DFT results

## HoPO4 (holmium phosphate) (space group I4_1/amd)
vdW-DF-cx results
lattice parameter a: 6.861 angstrom
c: 6.002 angstrom
lab value: a = 6.891, c = 6.031 Å (zircon)